First-principles data

HISS+SOC gives Tl3Cd2Cl7 in I4/mmm (remark: doubtful) a harmonic average of the effective mass of holes over crystal directions of 1.381 m0.